DFT (r2SCAN) gives BP in F-43m (in shear on (111) along [-1-12], other stresses relaxed) a distance between the B-P neighbours that the load stretches most (at 17.5% shear strain) of 2.011 Å, a distance between the B-P neighbours that the load stretches most (at 21% shear strain) of 2.037 Å, a distance between the B-P neighbours that the load stretches most (at 24.5% shear strain) of 2.072 Å, a distance between the B-P neighbours that the load stretches most (at 26.2% shear strain) of 2.101 Å, a distance between the B-P neighbours that the load stretches most (at 28% shear strain) of 2.133 Å and a distance between the B-P neighbours that the load stretches most (at 31.5% shear strain) of 2.280 Å.